Simulation summary

Q: What does HISS give for rhombohedral Cd$_4$SSe$_2$Te [R3m, No. 160]?
A: The calculated band gap is 1.17 eV.

Task: estimate the r²SCAN result for cubic GaWTaTi [F$\bar{4}$3m, No. 216].
Answer: formation energy -0.18 eV/atom

Task: estimate the GGA-PBEsol result for cubic InAgCsFrCl$_6$ [F$\bar{4}$3m, No. 216] (remark: doubtful).
Answer: mean electronic relative permittivity 4.050 and long-wavelength refractive index (mean over directions) 2.012

Q: What does r²SCAN give for trigonal Si$_3$Ge$_2$Sn [P3m1, No. 156] (-1.6% uniaxial strain along [0001])?
A: The energy relative to the unstrained cell is 3.015 meV/atom and the uniaxial stress, positive in tension is -2.568 GPa.